DFT results

Crystal & Space group & Theory & Remark & Result \\
\hline
ScW2Ge & C2/m & r²SCAN & - & density 11.39 g/cm³; energy above competing phases 70 meV/atom; cohesive energy 6.34 eV/atom; states at Fermi level 0.46 per eV per atom \\
Na12Mg2W3O17 & P-1, triclinic & HSE06 & - & computed least direct gap 4.31 eV; computed band gap with spin-orbit coupling 4.26 eV \\
Sr2CoN2 & I4/mmm, tetragonal & r²SCAN & - & largest atomic moment 2.06 μB; magnetisation 0.00 T; lead of parallel spins over the best other order -11 meV per magnetic atom \\
Ni2GeTe5 & R3m, rhombohedral & r2SCAN+rVV10 & - & volume 23.9 Å³ per atom \\
W9Si & P42/mmc, tetragonal & r²SCAN & - & volume 15.7 Å³ per atom \\
CaPt3P2F2 & C2/m, monoclinic & r²SCAN & - & energy of formation -1.78 eV per atom \\
Cr2InAs3 & R3m, rhombohedral & r2SCAN+rVV10 & - & density 6.11 g/cm³; energy above competing phases 171 meV/atom; cohesive energy 3.44 eV/atom; states at Fermi level 0.35 per eV per atom \\
MnRu2Se5 & Pca21, orthorhombic & r2SCAN+rVV10 & - & density 7.25 g/cm³; energy above competing phases 83 meV/atom; cohesive energy 4.36 eV/atom \\
Sc3Ge2 & I4/mcm & r²SCAN & the magnetic order is undecided & largest atomic moment 0.34 μB; magnetisation 0.11 T; size of the spin polarisation at Fermi level 60 %; lead of parallel spins over the best other order 4 meV per magnetic atom \\
Zr2Nb4Fe7 & R-3m & r²SCAN & - & bulk modulus 156 GPa \\
Zn3CoTaN4 & Pm, monoclinic & r²SCAN & - & energy of formation -0.40 eV per atom \\
BaY2Mg2C3 & P-1, triclinic & r²SCAN & - & energy of formation -0.27 eV per atom \\